DFT results

TiWSi2O8 in Imm2 by MACE-MPA-0 (machine-learned potential) (remark: doubtful: the cell and its end members may not have kept one structure) -> excess enthalpy over a mechanical mixture of I41md WSiO4 and I41md TiSiO4 13.65 meV per atom